Computed values

Task: estimate the DFT-r2SCAN result for arsenic incorporated on the phosphorus sublattice in SrGaP [Pnma] (substitution level 1/8).
Answer: lattice constant a 7.303 Å, cell parameter along the b axis 4.617 Å, unit cell dimension c 8.740 Å, average nearest-neighbor distance at the 2-coordinate dopant site 2.584 Å and volume change per atom 0.893 %